| Formula | Method | Remark | Segregation energy from the same defect in bulk TiN (negative if bound) [eV] |
|---|---|---|---|
| diffusion of the O interstitial or interstitialcy along the Σ5 (310)[001] symmetric tilt grain boundary in rock-salt TiN | RPBE | not checked against measurements | -4.42 |